Relaxed structures from a DFT study of interstitial H in amorphous InGaZnO4 of low density (5.53 g/cm³)

They can include metastable forms and reference structures, such as a clean host or a free molecule. Learned potentials proposed many of the starting structures, and made any amorphous part.

A periodic cell (Ga24HIn24O96Zn24, charge +1), relaxed in HSE06:
169
Lattice="13.2654 0 0 0 13.2654 0 0 0 13.2654" pbc="T T T"
In 7.649 1.774 0.089
O 2.934 5.692 0.101
O 11.411 3.034 0.236
Ga 2.839 1.728 0.285
Zn 10.438 9.501 0.634
Zn 13.157 2.222 0.746
O 6.756 8.717 0.848
O 5.553 4.259 0.907
O 3.656 8.656 1.049
O 8.784 10.735 1.006
O 6.282 0.481 1.07
O 1.968 0.42 1.323
O 8.013 5.736 1.261
Zn 10.012 5.953 1.264
Ga 2.342 11.867 1.332
O 4.194 11.954 1.271
In 10.061 12.42 1.272
In 5.155 10.025 1.413
Zn 3.748 4.684 1.585
O 3.196 2.849 1.68
O 12.149 12.504 1.736
O 8.188 2.79 1.844
Ga 7.601 7.431 1.811
O 9.448 7.819 1.769
Zn 10.247 3.039 1.882
Ga 7.119 4.28 1.853
O 11.334 9.719 2.318
Ga 5.442 13.044 2.526
O 10.253 1.242 2.611
O 10.715 4.762 2.62
Zn 3.304 7.72 2.63
O 0.166 2.09 2.689
O 1.485 11.018 2.735
Zn 8.136 10.696 2.843
Zn 12.746 10.869 2.904
O 3.963 5.968 3.023
O 6.243 11.253 2.969
In 2.327 1.627 3.086
Ga 10.255 8.585 3.24
O 9.246 12.235 3.32
In 12.091 0.636 3.368
O 6.635 7.358 3.392
O 4.109 9.909 3.516
O 3.955 0.359 3.586
O 6.685 4.524 3.684
In 8.504 0.928 3.819
O 6.483 0.545 4.023
Ga 5.53 5.995 3.969
O 2.145 8.18 4.115
O 8.805 9.347 4.071
Ga 2.36 10.087 4.057
Ga 10.995 5.518 4.227
O 11.223 7.362 4.213
H 0.543 8.809 4.367
Zn 0.002 3.133 4.512
O 12.272 12.157 4.492
O 13.172 9.528 4.577
Ga 5.411 10.678 4.566
O 1.902 2.785 4.679
O 8.992 2.691 4.936
Zn 7.442 8.283 4.913
Ga 8.014 4.251 4.957
Zn 10.254 11.791 4.951
Ga 4.975 0.484 5.148
O 12.447 4.796 5.145
O 9.318 5.597 5.059
O 11.948 1.815 5.153
O 4.845 6.269 5.641
In 2.905 7 5.658
O 6.016 9.409 5.683
O 2.073 10.911 5.689
O 9.431 0.166 5.846
O 4.888 11.983 5.787
In 11.899 8.429 5.882
Ga 10.358 1.832 5.978
O 10.865 10.356 6.048
In 13.252 11.27 6.071
O 4.523 1.889 6.199
In 2.954 3.34 6.343
O 2.019 5.229 6.312
O 0.21 7.253 6.514
O 7.2 4.477 6.559
Ga 0.189 5.445 6.561
O 7.585 7.339 6.641
Ga 9.163 6.442 6.749
In 3.599 10.811 7.123
O 10.422 7.738 7.211
O 2.962 8.436 7.175
Zn 5.841 5.678 7.263
O 1.493 2.396 7.486
Zn 8.522 0.407 7.601
O 7.145 1.81 7.579
In 6.356 8.79 7.648
O 12.964 9.811 7.583
Ga 5.45 2.444 7.749
Zn 1.053 8.488 7.739
In 9.925 9.679 7.743
O 9.997 2.079 7.774
O 4.49 4.089 7.787
O 9.791 5.066 7.766
O 13.044 12.414 7.87
In 8.39 3.49 7.997
O 7.972 10.031 7.999
O 2.767 12.32 8.237
O 12.987 4.819 8.25
In 1.206 0.539 8.354
O 4.776 9.885 8.606
O 5.485 7.105 8.662
Ga 0.698 3.387 8.871
Ga 12.64 10.972 9.028
O 4.828 1.554 9.204
In 3.492 7.886 9.206
In 11.065 5.44 9.312
O 10.848 10.606 9.326
O 7.95 12.873 9.252
O 13.051 1.877 9.488
Zn 11.074 2.095 9.457
O 7.242 4.132 9.486
Zn 3.776 4.648 9.513
O 1.469 8.543 9.588
Zn 7.834 10.916 9.641
Zn 6.288 0.501 9.755
O 2.156 3.438 9.984
Ga 3.223 12.398 10.022
O 2.726 6.161 10.211
O 2.108 0.558 10.306
O 11.733 7.191 10.27
O 11.05 3.769 10.487
O 5.019 12.339 10.506
Zn 3.662 2.062 10.622
O 9.251 6.108 10.552
Zn 6.186 7.413 10.581
O 10.224 0.867 10.654
In 0.53 7.073 10.728
O 6.949 9.268 10.657
In 5.036 10.215 10.813
O 2.978 10.759 10.828
O 0.004 11.018 10.75
Ga 7.951 4.884 10.95
O 4.394 8.236 11.134
Ga 8.746 13.206 11.134
Zn 0.673 1.525 11.232
Zn 10.5 10.516 11.196
O 8.679 11.356 11.33
O 4.281 3.904 11.366
Ga 1.424 10.09 11.497
O 7.057 0.633 11.637
O 0.249 5.229 11.56
O 6.526 5.923 11.647
Ga 10.348 7.17 11.587
In 2.152 4.518 11.853
O 9.764 8.828 12.133
Zn 11.79 4.504 12.204
O 1.302 8.394 12.216
O 3.989 1.101 12.333
Zn 10.873 1.564 12.326
O 7.46 3.57 12.272
Ga 5.741 4.397 12.356
O 12.725 0.821 12.546
In 7.768 9.856 12.612
In 5.385 12.87 12.648
O 1.442 2.66 12.718
In 3.172 7.572 12.659
O 5.822 10.822 12.738
O 10.96 6.113 12.92
O 11.119 11.159 12.885
In 12.883 12.114 12.971
O 9.331 0.514 13.117
O 1.427 11.204 13.118

A periodic cell (Ga24HIn24O96Zn24, charge -1), relaxed in r2SCAN:
169
Lattice="13.2654 0 0 0 13.2654 0 0 0 13.2654" pbc="T T T"
In 7.678 1.754 0.082
O 11.404 3.043 0.13
O 2.863 5.586 0.082
Ga 2.809 1.654 0.287
Zn 13.159 2.248 0.69
O 5.652 4.091 0.73
Zn 10.463 9.579 0.745
O 6.802 8.713 0.882
O 3.693 8.546 0.977
O 6.309 0.461 1.073
O 8.789 10.799 1.056
O 4.206 11.952 1.249
O 1.923 0.372 1.347
O 8.053 5.73 1.31
Zn 10.043 5.974 1.282
In 10.116 12.453 1.343
Zn 3.868 4.585 1.447
In 5.129 9.969 1.424
Ga 2.366 11.811 1.415
O 3.217 2.789 1.667
Zn 10.296 3.066 1.833
Ga 7.133 4.252 1.802
O 9.491 7.824 1.831
O 12.208 12.532 1.835
O 8.238 2.769 1.866
Ga 7.631 7.433 1.86
O 11.258 9.847 2.468
Ga 5.44 13.034 2.526
O 10.316 1.281 2.597
O 0.154 2.205 2.646
O 10.843 4.774 2.58
Zn 3.396 7.668 2.619
O 1.479 11.007 2.782
O 4.069 5.872 2.853
Zn 8.09 10.787 2.871
O 6.183 11.234 2.983
In 2.314 1.633 3.122
Zn 12.754 10.906 3.073
Ga 10.182 8.661 3.347
In 12.146 0.718 3.432
O 6.594 7.335 3.395
O 9.256 12.281 3.377
O 3.984 9.844 3.459
O 3.947 0.342 3.574
O 6.677 4.473 3.627
In 8.505 0.991 3.765
O 6.485 0.576 3.992
Ga 5.511 5.93 3.954
O 2.219 7.952 4.076
O 8.655 9.373 4.05
Ga 2.087 9.84 4.133
Ga 11.05 5.565 4.198
O 11.224 7.421 4.228
Zn 13.248 3.279 4.472
Ga 5.252 10.627 4.53
O 0.14 9.761 4.648
O 12.273 12.301 4.636
O 1.78 2.656 4.793
O 8.995 2.715 4.929
Ga 8.014 4.276 4.9
O 9.316 5.633 4.921
Zn 7.286 8.339 4.894
Zn 10.306 11.821 5.017
Ga 4.981 0.469 5.141
O 11.952 1.952 5.212
O 12.469 4.909 5.19
O 4.838 6.25 5.614
In 2.827 6.876 5.717
In 12.192 8.47 5.748
O 2.251 10.856 5.725
O 5.846 9.405 5.766
O 4.96 11.982 5.774
O 9.458 0.185 5.896
O 10.822 10.206 5.91
Ga 10.339 1.864 6.002
In 0.188 11.354 6.107
O 4.486 1.867 6.17
O 7.163 4.506 6.481
O 2.075 5.103 6.506
O 0.447 7.222 6.45
Ga 9.254 6.5 6.598
O 7.696 7.411 6.557
In 2.605 3.027 6.672
Ga 0.222 5.374 6.751
H 12.974 2.753 7.1
In 3.787 10.637 7.11
Zn 5.742 5.585 7.241
O 3.064 8.388 7.194
O 10.65 7.615 7.256
O 0.339 3.429 7.39
Zn 8.522 0.418 7.625
O 7.137 1.813 7.556
O 9.789 5.083 7.625
O 12.974 9.826 7.599
Ga 5.414 2.386 7.704
Zn 1.144 8.553 7.712
In 6.489 8.723 7.697
O 9.962 2.136 7.795
O 4.49 4.027 7.818
In 10.149 9.607 7.751
In 8.339 3.544 7.94
O 0.033 12.466 7.933
In 1.736 0.563 8.021
O 8.155 9.929 8.024
O 2.935 12.075 8.314
O 12.977 5.54 8.629
O 5.575 7.006 8.66
O 4.919 9.78 8.685
In 10.865 5.946 9.146
Ga 12.767 11.045 9.052
O 4.808 1.471 9.168
In 3.6 7.838 9.215
O 7.93 12.824 9.24
O 10.941 10.696 9.339
Ga 0.351 3.911 9.415
O 7.326 4.241 9.5
Zn 3.794 4.623 9.492
Zn 10.797 2.411 9.578
O 1.569 8.53 9.56
Zn 7.97 10.836 9.643
Zn 6.24 0.395 9.738
O 2.128 3.435 9.834
O 12.704 2.413 9.914
Ga 3.175 12.272 10.114
O 2.092 0.52 10.226
O 2.732 6.122 10.297
O 9.131 6.56 10.408
O 11.736 7.434 10.391
O 10.333 4.183 10.458
In 0.528 6.983 10.527
O 10.143 0.961 10.641
Zn 3.648 1.994 10.586
Zn 6.413 7.317 10.57
O 5 12.281 10.559
O 7.055 9.233 10.684
O 0.056 10.969 10.805
Ga 8.351 4.849 10.873
In 5.112 10.136 10.852
O 3.023 10.641 10.961
Zn 0.617 1.445 11.111
O 4.535 8.113 11.136
Ga 8.718 13.209 11.111
O 0.166 4.957 11.218
Zn 10.619 10.583 11.228
O 4.372 3.844 11.281
O 8.755 11.367 11.332
O 7.03 0.607 11.628
Ga 10.319 7.308 11.627
Ga 1.428 9.97 11.553
O 6.792 5.858 11.659
In 2.189 4.422 11.806
Zn 11.608 4.481 12.035
O 7.685 3.497 12.186
Ga 5.956 4.304 12.159
O 1.283 8.227 12.165
O 3.951 1.05 12.31
Zn 10.899 1.463 12.332
O 9.815 8.942 12.257
O 12.747 0.778 12.549
In 3.198 7.452 12.579
O 1.451 2.602 12.667
In 7.822 9.875 12.654
In 5.374 12.834 12.666
O 5.864 10.787 12.771
O 10.856 6.077 12.852
O 11.177 11.198 12.954
O 9.354 0.482 13.13
In 12.981 12.102 13.108
O 1.474 11.093 13.185

A periodic cell (Ga24HIn24O96Zn24, charge -1), relaxed in HSE06:
169
Lattice="13.2654 0 0 0 13.2654 0 0 0 13.2654" pbc="T T T"
In 7.679 1.751 0.084
O 11.409 3.038 0.144
O 2.854 5.599 0.06
Ga 2.811 1.658 0.29
Zn 13.165 2.259 0.693
O 5.646 4.127 0.729
Zn 10.468 9.589 0.732
O 6.812 8.746 0.896
O 3.704 8.542 0.971
O 8.795 10.807 1.048
O 6.294 0.469 1.069
O 8.048 5.758 1.286
Zn 10.045 5.985 1.286
O 4.202 11.941 1.254
O 1.94 0.377 1.361
Zn 3.857 4.601 1.44
In 5.123 9.973 1.418
Ga 2.365 11.816 1.419
In 10.1 12.456 1.357
O 3.208 2.798 1.665
O 8.242 2.808 1.814
Zn 10.28 3.062 1.846
Ga 7.139 4.277 1.779
O 9.492 7.832 1.827
O 12.178 12.543 1.842
Ga 7.635 7.45 1.855
O 11.279 9.833 2.453
Ga 5.452 13.033 2.527
O 10.289 1.282 2.646
O 10.832 4.781 2.588
Zn 3.388 7.67 2.617
O 0.153 2.18 2.654
O 4.077 5.881 2.85
O 1.481 10.996 2.778
Zn 8.089 10.774 2.865
O 6.179 11.232 2.98
In 2.329 1.64 3.118
Zn 12.756 10.901 3.082
Ga 10.201 8.658 3.332
In 12.13 0.72 3.441
O 6.609 7.335 3.391
O 9.261 12.262 3.385
O 3.983 9.839 3.455
O 3.966 0.36 3.565
O 6.701 4.492 3.612
In 8.52 0.942 3.849
Ga 5.52 5.934 3.942
O 6.499 0.56 4.002
O 8.676 9.366 4.037
O 2.225 7.953 4.087
Ga 2.086 9.837 4.136
Ga 11.064 5.574 4.198
O 11.235 7.428 4.228
Zn 13.254 3.268 4.467
Ga 5.247 10.62 4.523
O 12.288 12.306 4.638
O 0.14 9.763 4.659
O 1.792 2.647 4.784
O 8.989 2.713 4.942
Ga 8.028 4.285 4.891
O 9.342 5.625 4.942
Zn 7.308 8.338 4.891
Zn 10.324 11.816 5.024
Ga 4.984 0.462 5.138
O 11.951 1.948 5.22
O 12.478 4.903 5.18
O 4.833 6.245 5.596
In 2.833 6.87 5.715
O 2.256 10.848 5.727
In 12.187 8.477 5.756
O 5.868 9.412 5.752
O 4.946 11.974 5.763
O 9.458 0.198 5.891
O 10.824 10.209 5.93
Ga 10.343 1.88 6.01
In 0.201 11.353 6.105
O 4.482 1.846 6.176
O 0.425 7.215 6.447
O 7.183 4.532 6.47
O 2.073 5.1 6.481
Ga 9.26 6.507 6.608
O 7.707 7.424 6.561
In 2.602 3.022 6.657
Ga 0.222 5.37 6.743
H 13.005 2.742 7.087
In 3.78 10.651 7.116
Zn 5.731 5.582 7.225
O 10.643 7.636 7.24
O 3.069 8.371 7.191
O 0.354 3.425 7.381
O 7.133 1.836 7.531
Zn 8.509 0.448 7.632
O 13.001 9.835 7.584
Ga 5.405 2.375 7.704
O 9.781 5.102 7.652
Zn 1.144 8.534 7.7
In 6.474 8.726 7.677
In 10.125 9.603 7.746
O 9.951 2.147 7.795
O 4.49 4.018 7.812
In 8.335 3.559 7.922
O 0.05 12.462 7.921
In 1.741 0.569 8.024
O 8.143 9.908 8.043
O 2.946 12.09 8.311
O 12.96 5.513 8.617
O 5.568 7.022 8.648
O 4.914 9.787 8.673
Ga 12.766 11.039 9.033
O 4.821 1.474 9.178
In 10.866 5.907 9.179
In 3.59 7.824 9.209
O 7.925 12.83 9.242
O 10.945 10.676 9.319
Ga 0.354 3.909 9.41
O 7.344 4.209 9.499
Zn 3.791 4.602 9.493
O 1.567 8.484 9.542
Zn 10.798 2.401 9.586
Zn 7.949 10.839 9.645
Zn 6.234 0.386 9.764
O 2.121 3.432 9.847
O 12.709 2.414 9.907
Ga 3.171 12.272 10.111
O 2.093 0.515 10.224
O 2.741 6.11 10.284
O 9.142 6.532 10.436
O 11.737 7.402 10.394
O 10.344 4.171 10.474
In 0.526 6.984 10.536
Zn 3.65 1.984 10.596
Zn 6.386 7.326 10.57
O 4.989 12.272 10.571
O 10.137 0.96 10.659
O 7.03 9.247 10.705
O 0.047 10.952 10.783
Ga 8.334 4.839 10.875
In 5.091 10.133 10.853
O 3.007 10.645 10.956
Zn 0.618 1.45 11.112
O 4.507 8.12 11.128
Ga 8.717 13.204 11.108
O 0.176 4.968 11.215
Zn 10.624 10.579 11.219
O 4.36 3.832 11.29
O 8.76 11.366 11.326
O 7.037 0.589 11.645
O 6.769 5.846 11.631
Ga 10.325 7.303 11.635
Ga 1.414 9.993 11.567
In 2.187 4.428 11.797
Zn 11.611 4.488 12.055
O 7.657 3.487 12.182
Ga 5.941 4.303 12.16
O 1.286 8.244 12.154
O 9.811 8.941 12.246
O 3.946 1.034 12.322
Zn 10.904 1.45 12.351
O 12.758 0.774 12.555
In 3.185 7.466 12.579
O 1.46 2.608 12.669
In 7.818 9.891 12.652
In 5.371 12.83 12.674
O 5.854 10.79 12.767
O 10.881 6.093 12.867
O 11.182 11.204 12.947
In 12.963 12.115 13.14
O 9.354 0.486 13.155
O 1.452 11.117 13.189
